DFT results

Crystal	Space group	System	Theory	Remark	Nb-O bond length (most elongated or least shortened bond) under a compressive strain of 18% [Å]	Nb-O bond length (most elongated or least shortened bond) under a compressive strain of 20% [Å]	Nb-O bond length (most elongated or least shortened bond) under a compressive strain of 22% [Å]	Nb-O bond length (most elongated or least shortened bond) under a compressive strain of 24% [Å]	Nb-O bond length (most elongated or least shortened bond) under a compressive strain of 26% [Å]	Nb-O bond length (most elongated or least shortened bond) under a compressive strain of 26.5% [Å]
NbLiO<sub>3</sub>	R3c	LiNbO<sub>3</sub>-type, uniaxial compression along [0001], other stress components relaxed	r2SCAN meta-GGA	past the first instability in r2SCAN	2.069	2.072	2.078	2.088	2.108	2.117